Sc2 Se3 [#167]
functional: DFT (r2SCAN)
formation energy per atom: -1.94 eV atom⁻¹

Ca1 Cu2 Ge2 Sc1 [#164]
functional: MACE-MPA-0 (machine-learned potential)
formation energy per atom: -0.57 eV atom⁻¹

V2RhC [P63/mmc]
functional: OFR2
remark: doubtful: it includes the strain energy of another functional's geometry
formation energy per atom: -0.56 eV atom⁻¹

C1 I1 La1 N2 [#11]
functional: PET-OMAD-S (machine-learned potential)
formation energy per atom: -0.87 eV atom⁻¹

Hg1 Li2 S2 [#139]
functional: hybrid DFT (HSE06)
formation energy per atom: -0.85 eV atom⁻¹

Cu2CdPbS2Se2 [C2]
functional: PET-OMAD-S (machine-learned potential)
formation energy per atom: -0.30 eV atom⁻¹

Cu1 Mg5 Y1 [#123]
functional: r2SCAN+rVV10+SOC
formation energy per atom: -0.02 eV atom⁻¹

Ba4 Se3 Te1 [#166]
functional: N12
remark: doubtful: it includes the strain energy of another functional's geometry
formation energy per atom: -1.83 eV atom⁻¹